Simulation summary

- Pt$_2$SnSb$_2$Te$_6$ in R3m, no. 160, biaxially strained by -2% in the (0001) plane: rev-vdW-DF2 theoretical E$_{gap}$ 0.0 eV
- ZnInAlO4 in Imma, -4.5% uniaxial strain along [010]: HSE03 theoretical E$_{gap}$ 3.8 eV